hybrid DFT (HSE06) run on CsIF [No. 139] finished: computed band gap = 2.86 eV
DFT (r2SCAN) run on Zn3SSe2 [No. 119], (100) surface plane, 5.9 Å thick film finished: computed band gap = 2.52 eV
HISS run on Ni4Rh3, slab model of the (001) surface, slab thickness ca. 12 Å, Miller indices {100} in the underlying cubic lattice, Ir substitution at the outermost Rh positions finished: computed band gap = 0.00 eV
hybrid DFT (HSE06) run on BaScAuS3 [P21/m] finished: computed band gap = 0.97 eV
HSE06+D3(BJ) run on ScTeI [No. 156], two-dimensional (2D) nanosheet, number of layers: 2 finished: computed band gap = 1.36 eV
DFT (r2SCAN) run on Pb2Lu [No. 139], (100) surface plane, 11.5 Å thick film finished: computed band gap = 0.00 eV
hybrid DFT (HSE06) run on Mo8W2Ta [No. 12], (100) surface plane, 11.2 Å thick film finished: computed band gap = 0.00 eV
hybrid DFT (HSE06) run on FeCN2 [No. 194], (11-20) surface plane, 7.6 Å thick film (remark: not the ground state; doubtful) finished: computed band gap = 2.11 eV
SCAN0 run on TeOSe [P21/m] finished: computed band gap = 2.94 eV
HSE12s run on FeMnGe [No. 59], (010) surface plane, 7.5 Å thick film finished: computed band gap = 0.00 eV
hybrid DFT (HSE06) run on InMnCsCl6 [No. 149], (11-20) surface plane, 13.1 Å thick film finished: computed band gap = 4.04 eV
sX-LDA run on ZrBaN2, slab model of the (100) surface, roughly 10 Å in thickness, outermost Ba sites occupied by Pb finished: computed band gap = 1.86 eV
DFT (PBEsol) run on Ga2La2Mg, slab model of the (100) surface, thickness: approx. 8 Å, indexing: ordered cell, substitution: Si for outermost Ga finished: computed band gap = 0.00 eV
TM run on Mo3Nb2Si10 [No. 69], (001) surface plane, 11.4 Å thick film finished: computed band gap = 0.00 eV
hybrid DFT (HSE06) run on PdK2Te2 [No. 71], (100) surface plane, 10.0 Å thick film finished: computed band gap = 0.00 eV
hybrid DFT (HSE06) run on Hg2K2AsSb [No. 156], (11-20) surface plane, 4.7 Å thick film finished: computed band gap = 1.52 eV
hybrid DFT (HSE06) run on W4O6I5Br3 [No. 1] finished: computed band gap = 0.00 eV
hybrid DFT (HSE06) run on Pd2RhY3Mg3 [No. 189], (10-10) surface plane, 12.6 Å thick film finished: computed band gap = 0.00 eV
HSE03 run on CsCl2 [No. 12] finished: computed band gap = 3.26 eV
HSE12 run on Al5Co6Ti [No. 65], (010) surface plane, 18.1 Å thick film finished: computed band gap = 0.00 eV
HSEsol run on MgCdS2 [Pna21], (100) surface, 3.5 Å film finished: computed band gap = 3.80 eV
PBEsol+D3(BJ) run on InGaAl4As6 [Cm] finished: computed band gap = 1.34 eV
DFT-LDA run on Li3SbO4 [No. 13], (110) surface plane, 7.6 Å thick film finished: computed band gap = 1.36 eV
hybrid DFT (HSE06) run on MnCa2Br6 [No. 12], two-dimensional (2D) nanosheet, number of layers: 2 finished: computed band gap = 4.64 eV
hybrid DFT (HSE06) run on CuCo3, slab model of the (11-20) surface, slab thickness ca. 7 Å, Miller indices {110} in the underlying cubic lattice, Ag substitution at the outermost Cu positions finished: computed band gap = 0.00 eV
evGW0@r2SCAN run on In2Ga3AlP4Sb2 [Cm] finished: computed band gap = 0.70 eV
HSE03 run on Zr2ScMg [No. 99], (110) surface plane, 8.9 Å thick film finished: computed band gap = 0.00 eV
HSE12+SOC run on Bi2In3Sr2 [No. 12] finished: computed band gap = 0.00 eV
HSE12s run on InPt8 [No. 139], (100) surface plane, 4.2 Å thick film finished: computed band gap = 0.00 eV
LDA (VWN) run on Hf3S4Se2 [No. 157], two-dimensional (2D) nanosheet, number of layers: 4 finished: computed band gap = 0.74 eV
DFT (PBEsol) run on AgCuSb [P4/nmm], (001) surface, 12.6 Å film finished: computed band gap = 0.00 eV
WC run on BiBa2KO5 [No. 71] finished: computed band gap = 1.65 eV